Calculated properties

Within r2SCAN, an O atom (bonded to 1 In, 1 Ga and 1 Zn; 3.46 Å from the defect) at an O vacancy (charge +2; the missing O was bonded to 1 In, 2 Ga and 1 Zn; nearest metals Ga at 2.1 Å, Ga at 2.2 Å, In at 2.5 Å, Zn at 2.8 Å and Ga at 3.7 Å) in amorphous InGaZnO4 of low density (5.53 g/cm³) (remark: such values missed their lab check; a learned potential made the glass) is found to have a quadrupole coupling C_Q of ¹⁷O of 4.86 MHz and a field-gradient asymmetry η of 0.56.